Calculated properties

Compound; Space group; System; Theory; Remark; Result
BaCu2InS4; No. 121; -; rev-vdW-DF2; -; DOS within ~0.4 eV of E_F 0.344 states/eV per atom
Hf2N3Sr; No. 12; F_N (4-fold site), substituted fraction x = 1/15; PBEsol; -; DOS within ~0.4 eV of E_F 0.263 states/eV per atom
Y2Sc4Sn3O2; I4/mmm; (101) surface, 12.8 Å film; r2SCAN+D3(BJ); -; electron work function 2.93 eV
BaAlBO3F2; P63/m; neutral B vacancy, 48-atom cell; r2SCAN; -; "mean outward NN displacement Δr around the defect 0.055 Å; maximum displacement of a host atom from its unrelaxed position 0.214 Å"
CaRhGe3; I4mm; Zr substituting for Ca, 1 in 5; r2SCAN; -; substitutional energy 0.94 eV
Sc3Pt7Si4; P-1; neutral Si-on-Pt antisite (next to 4 Si), 28-atom cell, from the pure elements; HSE06; doubtful: it includes the strain energy of another functional's geometry; formation energy E_f 2.47 eV
Cu2Se2SiTe2Zn; No. 1; -; PET-OMAD-S (machine-learned potential); -; heat of formation -0.24 eV/atom
Ag2SnSbTe4; P2/m; Mn substituting for Sb, 1 in 4; r2SCAN; -; substitutional energy -0.70 eV
Nb2TaMo2W4; C2/m; -; PET-OMat-S (machine-learned potential); -; volume per atom 16.7 Å³/atom
InSSbSe2; No. 156; atomically thin sheet, 1 layer thick; HSE06+D3(BJ); doubtful: it includes the strain energy of another functional's geometry; heat of formation -0.39 eV/atom
Al3Ga2N6Sc; No. 156; neutral V_N (site 2 of 6), calculated in a cell of 36 atoms; TPSS; -; "total spin magnetic moment of the cell 1 μB; maximum local spin moment 0.160 μB"
MgHgTe2; Pmn21; -; WC; -; hole eff. mass (directional harmonic avg.) 0.198 mₑ
CoCu3Ni3; No. 160; -; EAM (force field); -; compression modulus 149 GPa
Cd3PbSe2Te2(010) slab; No. 38; 5.0 Å thick film; HSE06; -; computed E_g 1.49 eV
Al2BGaP4; No. 38; Zn_Al, substituted fraction x = 1/8; OFR2; doubtful: it includes the strain energy of another functional's geometry; substitutional energy 1.22 eV
Mn3TaV2; No. 123; neutral B_i, calculated in a cell of 24 atoms; PBEsol; -; DOS within ~0.4 eV of E_F 0.615 states/eV per atom